## monoclinic Cu$_4$Mg$_2$SiGeS$_8$ (space group Pm)
DFT-PBEsol results
transverse speed of sound in a polycrystal: 2.789 km/s
elastic Debye temperature: 351.9 K

## orthorhombic Nb$_2$RuMo (space group Pmmm)
vdW-DF2 results
transverse speed of sound in a polycrystal: 2.835 km/s
elastic Debye temperature: 365.3 K

## Nb2Ag (space group Fmmm)
DFT-HSE06 results
transverse speed of sound in a polycrystal: 2.437 km/s
elastic Debye temperature: 312.8 K

## Ba2Sb3AsBi2 (space group P1)
PET-OMat-S (machine-learned potential) results
transverse speed of sound in a polycrystal: 1.155 km/s
elastic Debye temperature: 116.2 K

## monoclinic Sc$_2$InAl$_2$GaN$_6$ (space group Pm)
DFT-PBEsol results
transverse speed of sound in a polycrystal: 4.880 km/s
elastic Debye temperature: 744.1 K

## tetragonal CoRuPd$_4$Al$_6$ (space group I4/mmm)
DFT-PBEsol results
transverse speed of sound in a polycrystal: 3.129 km/s
elastic Debye temperature: 438.3 K

## tetragonal Ti$_2$IrPtGe$_2$ (space group P$\bar{4}$m2)
PET-OMAD-S (machine-learned potential) results
transverse speed of sound in a polycrystal: 1.923 km/s
elastic Debye temperature: 250.6 K

## monoclinic CaMgHfZrN$_4$ (space group P2/m)
PET-OMat-S (machine-learned potential) results
transverse speed of sound in a polycrystal: 4.271 km/s
elastic Debye temperature: 606.0 K

## rhombohedral Al$_7$As$_5$Sb$_2$ (space group R3m)
DFT-PBEsol results
transverse speed of sound in a polycrystal: 3.019 km/s
elastic Debye temperature: 344.0 K

## P2 Sb2 Si1 Sn1 Zn2 (space group P1, no. 1)
PET-MAD-S 1.6 (machine-learned potential) results
transverse speed of sound in a polycrystal: 2.680 km/s
elastic Debye temperature: 304.5 K

## tetragonal Mn$_3$RuSn$_8$ (space group P422)
MACE-MPA-0 (machine-learned potential) results
transverse speed of sound in a polycrystal: 2.203 km/s
elastic Debye temperature: 266.7 K

## La2Co2PbSi (space group P4mm)
DFT-PBEsol results
transverse speed of sound in a polycrystal: 1.788 km/s
elastic Debye temperature: 214.8 K

## Rb4KAgTe2H2 (space group I4/mmm)
vdW-DF2 results
transverse speed of sound in a polycrystal: 1.638 km/s
elastic Debye temperature: 167.4 K

## tetragonal La$_4$O$_4$BrClI$_2$ (space group I4mm)
MACE-MPA-0 (machine-learned potential) results
transverse speed of sound in a polycrystal: 1.581 km/s
elastic Debye temperature: 175.7 K

## monoclinic Rb$_2$AuLiSe$_2$ (space group C2/m)
DFT-PBEsol results
transverse speed of sound in a polycrystal: 1.269 km/s
elastic Debye temperature: 130.2 K

## triclinic Au$_2$Al$_2$SeS$_3$ (space group P1)
SevenNet-0 (machine-learned potential) results
transverse speed of sound in a polycrystal: 2.114 km/s
elastic Debye temperature: 258.8 K

## cubic Y$_6$AlGaN$_2$ (space group Fm$\bar{3}$m)
PET-OMat-S (machine-learned potential) results
transverse speed of sound in a polycrystal: 3.647 km/s
elastic Debye temperature: 430.0 K

## monoclinic Sr$_6$Ag$_3$AlSn$_2$ (space group C2)
MACE-MPA-0 (machine-learned potential) results
transverse speed of sound in a polycrystal: 1.552 km/s
elastic Debye temperature: 159.5 K

## rhombohedral CoIr$_3$Sb$_4$Te$_4$ (space group R3)
SevenNet-0 (machine-learned potential) results
transverse speed of sound in a polycrystal: 1.813 km/s
elastic Debye temperature: 216.0 K

## orthorhombic Ti$_2$Ni$_3$Pd$_3$ (space group C222)
PET-OMat-S (machine-learned potential) results
transverse speed of sound in a polycrystal: 2.901 km/s
elastic Debye temperature: 405.7 K

## WCo4Al3 (space group I4/mmm)
DFT-PBEsol results
transverse speed of sound in a polycrystal: 3.517 km/s
elastic Debye temperature: 511.0 K

## tetragonal Nb$_4$Co$_3$Ir (space group I4/mmm)
MACE-MPA-0 (machine-learned potential) results
transverse speed of sound in a polycrystal: 2.419 km/s
elastic Debye temperature: 330.8 K

## tetragonal Ag$_2$Co$_5$ (space group I4/mmm)
DFT-PBEsol results
transverse speed of sound in a polycrystal: 2.512 km/s
elastic Debye temperature: 364.3 K

## orthorhombic Li$_2$GeSe$_3$ (space group Imm2)
BLYP results
transverse speed of sound in a polycrystal: 1.877 km/s
elastic Debye temperature: 211.8 K

## monoclinic Na$_2$In$_3$Cl$_5$ (space group C2/m)
DFT-PBEsol results
transverse speed of sound in a polycrystal: 1.349 km/s
elastic Debye temperature: 150.9 K

## tetragonal Sc$_4$Au$_6$CuAg (space group I4mm)
DFT-HSE06 results
transverse speed of sound in a polycrystal: 2.032 km/s
elastic Debye temperature: 258.3 K

## trigonal Al$_6$PAs$_4$Sb (space group P3m1)
DFT-PBEsol results
transverse speed of sound in a polycrystal: 3.182 km/s
elastic Debye temperature: 368.9 K

## orthorhombic Li$_4$Be$_4$AsP$_3$ (space group Imm2)
DFT-PBEsol results
transverse speed of sound in a polycrystal: 4.375 km/s
elastic Debye temperature: 596.4 K

## monoclinic CsRb$_5$Au$_2$Br$_4$ (space group C2/m)
DFT-PBEsol results
transverse speed of sound in a polycrystal: 1.190 km/s
elastic Debye temperature: 114.4 K

## monoclinic Cu$_2$MgSiSeSTe$_2$ (space group Cm)
DFT-PBEsol results
transverse speed of sound in a polycrystal: 2.169 km/s
elastic Debye temperature: 253.8 K

## orthorhombic Sc$_4$As$_3$Te (space group Cmmm)
DFT-PBEsol results
transverse speed of sound in a polycrystal: 3.242 km/s
elastic Debye temperature: 388.5 K

## cubic Na$_8$Se$_3$S (space group Pm$\bar{3}$m)
DFT-PBEsol results
transverse speed of sound in a polycrystal: 2.533 km/s
elastic Debye temperature: 286.3 K